At the RPBE ΔSCF on r2SCAN+rVV10 geometries level, a surface Co atom (bonded to H and 9 Co, and to Si of the adsorbate; 0.1 Å above the adsorbate-free surface's top heavy atom; one of 6 alike) beside reacted trisilylamine (split into H8NSi3 (on Co) and H (on Co)) on bare Co(0001) (coverage 1.19 per nm²) (remark: its lab check passed, but had no case like this; other products may be lower; about the mean of a spin-split line) shows a Co 2p3/2 core-level shift with respect to the substrate line of 0.06 eV.
According to PBEsol ΔSCF on r2SCAN+rVV10 geometries, a surface Co atom (bonded to 7 Si, and to Si of the adsorbate; 0.4 Å below the adsorbate-free surface's top heavy atom) beside intact adsorbed SiH2(NEt2)2 on clean Si-Co-Si trilayer-terminated CoSi₂(111) (adsorbate coverage of 0.91 per nm²) (remark: its lab check passed, but had no case like this; partly dissociated, with a bond stretched by over 18%; at best metastable, as a reacted form is lower) has a Co 2p3/2 core-level shift with respect to the substrate line of 0.07 eV.